WMoCo6 (P-6m2)
functional: PET-OMat-S (machine-learned potential)
Hill shear modulus: 132.0 GPa
Young's modulus (Voigt–Reuss–Hill average): 335.0 GPa
elastic stiffness c11: 433.2 GPa
elastic stiffness c12: 166.0 GPa
elastic stiffness c13: 129.5 GPa
elastic stiffness c33: 460.3 GPa

cubic strontium fluoride
functional: GW (G₀W₀@LDA)
calculated energy gap: 10.29 eV

WZrS4, sheet
functional: DFT (PBEsol)
E_vac − EF: 6.08 eV

Ag2Ni3Sn2 (Cm), biaxially strained by -3% in the (010) plane
functional: DFT (PBEsol)
electronic density of states near the Fermi level (within about 0.2 eV): 0.584 states/eV per atom
E_strain: 15.02 meV atom⁻¹
mean in-plane stress σ∥ (positive = tensile): -5.359 GPa

NbNi4 (I4/m)
functional: DFT (PBEsol)
volume per atom: 11.6 Å³/atom

GeSi2O6 (C222)
functional: r2SCAN meta-GGA
calculated lowest direct band-gap energy E_dir: 5.416 eV

Pb2ZrHfO6 (P4/mmm)
functional: DFT (PBE)
elastic stiffness c33: 305.6 GPa
elastic stiffness c44: 67.39 GPa
Poisson's ratio νH in the Hill approximation: 0.282
isotropic aggregate VP: 5.493 km/s
vt (polycrystal): 3.028 km/s
ΘD (elastic): 411.5 K

skutterudite LaRu4P12
functional: DFT (PBEsol)
volume per atom: 15.2 Å³/atom

InTlSe2 (I4/mcm), -0.75% biaxial strain in the (001) plane
functional: DFT-LDA
lattice parameter along the a axis: 7.502 Å
cell parameter along the c axis: 6.959 Å
density: 8.093 g/cm³
mean nearest-neighbour (NN) spacing: 2.858 Å
minimum distance from In to its nearest neighbors: 3.217 Å
longest In–X distance (X = first-shell neighbor): 3.751 Å
experimental value: unstrained InTlSe2 (TlSe type, I4/mcm): a = 8.084, c = 6.844 Å (298 K, X-ray powder diffraction); unstrained InTlSe2 (tetragonal, I4/mcm): density = 7.18 g/cm³ (single crystal, 293 K)

Sn3GeSi2N8 (Pm), biaxially strained by +1% in the (001) plane
functional: PET-OMAD-S+D3(BJ) (machine-learned potential)
volume per atom: 13.2 Å³/atom

MoVN2 (P4/mmm), at 5 GPa
functional: DFT (PBEsol)
(V − V0)/V0: -1.368 %

Sn4SSeTe2 (Pm)
functional: r2SCAN meta-GGA
volume per atom: 30.5 Å³/atom